dissociative electron attachment to gas-phase CF2BrI yielding Br⁻ and CF2I by CCSD(T)//ωB97X-D3(BJ) (remark: not checked against measurements) -> thermochemical threshold energy at 0 K -0.59 eV